Task: estimate the dielectric-dependent PBE0 result for amorphous Sc1O1.29N0.14 on GaN (remark: a learned potential made the glass).
Answer: calculated insulator band gap 5.055 eV

Task: estimate the dielectric-dependent PBE0 result for PTaO5/4H-SiC (remark: a learned potential made the glass).
Answer: calculated insulator band gap 6.405 eV

Task: estimate the r2SCAN+rVV10 result for the TiSi(110) [Pnma]/Mn5Ge3(10-10) [P63/mcm] interface.
Answer: W_sep 2.64 J m⁻², d_min (film–substrate) 2.40 Å and contact potential difference (CPD) -0.75 eV

Q: What does r2SCAN+rVV10 give for R-3m PtCoO2(0001) on P21/c Ba2TiO4(001) (remark: this method failed a lab check: work of separation)?
A: The W_sep is 1.45 J m⁻².

Task: estimate the r2SCAN+rVV10 result for P-6m2 TaN(10-11) on Pnma MoO3(100) (remark: this method failed a lab check: work of separation).
Answer: W_sep 3.82 J m⁻²

Task: estimate the r2SCAN+rVV10 result for C2/c Bi2Se3O10(110) on Cmce LaOS(110).
Answer: W_sep 0.74 J m⁻², d_min (film–substrate) 1.73 Å and interface dipole Δ 0.99 eV

Task: estimate the r2SCAN with hybrid band edges result for Hf0.7La0.3O1.35N0.34/GaN (remark: a learned potential made the glass; this method failed a lab check: barrier for electrons).
Answer: CBO (Hf0.7La0.3O1.35N0.34 − GaN) 1.268 eV

Task: estimate the r2SCAN+rVV10 with HSE06 band edges result for La2Si2O7(011) [P21/c] on top of Ge(110) [Fd-3m].
Answer: VBO (La2Si2O7 − Ge) -3.18 eV and CBO (La2Si2O7 − Ge) 3.09 eV

Q: What does r2SCAN with HSE06 band edges give for crystalline Zr3HfC4 on amorphous HfO2 with 7 O/nm² between them (remark: a learned potential made the glass; doubtful)?
A: The φBp is 4.392 eV.

Q: What does dielectric-dependent PBE0 give for Al2O3/Ge (remark: a learned potential made the glass; this method failed its lab check)?
A: The calculated insulator band gap is 7.250 eV.

Task: estimate the HSE06 + SOC result for the In0.4375Ga0.5625As0.75P0.25–In0.9375Al0.0625As0.6875P0.3125 heterointerface, pseudomorphic on InP(001).
Answer: CBO (In0.9375Al0.0625As0.6875P0.3125 − In0.4375Ga0.5625As0.75P0.25) -0.078 eV, VBO (In0.4375Ga0.5625As0.75P0.25 − In0.9375Al0.0625As0.6875P0.3125) 0.040 eV, calculated band gap Eg of In0.4375Ga0.5625As0.75P0.25 0.808 eV and calculated band gap Eg of In0.9375Al0.0625As0.6875P0.3125 0.771 eV

Task: estimate the r2SCAN with hybrid band edges result for MgO/3C-SiC (remark: a learned potential made the glass; this method failed its lab check).
Answer: CBO (MgO − 3C-SiC) 2.566 eV and VBO (3C-SiC − MgO) 0.873 eV
In experiments on the interface of MgO with SiC (4H), the conduction band offset is 0.92 eV (in size, 8 degree miscut substrate, photoemission) and the valence band offset is 3.65 eV (in size, 8 degree miscut substrate, photoemission).

Q: What does r2SCAN+rVV10 with HSE06 band edges give for GaSe(0001) [P-6m2] on top of Si3N4(0001) [P63/m]?
A: The VBO (GaSe − Si3N4) is -0.06 eV and the CBO (GaSe − Si3N4) is -4.07 eV.

Task: estimate the r2SCAN+rVV10 result for the ScNi2(100) [Fd-3m]/In(110) [I4/mmm] interface.
Answer: W_sep 2.69 J m⁻², d_min (film–substrate) 2.55 Å and contact potential difference (CPD) 0.28 eV

Q: What does r2SCAN+rVV10 give for the CeO2(110) [Fm-3m]/AgCl(110) [Fm-3m] interface?
A: The W_sep is 1.17 J m⁻², the d_min (film–substrate) is 2.26 Å and the interface dipole Δ is -3.12 eV.

Task: estimate the r2SCAN+rVV10 with HSE06 band edges result for CaMnO3(010) [Pnma] on top of PrN(100) [Fm-3m] (remark: 4f levels left out).
Answer: VBO (CaMnO3 − PrN) -1.61 eV and CBO (CaMnO3 − PrN) -0.11 eV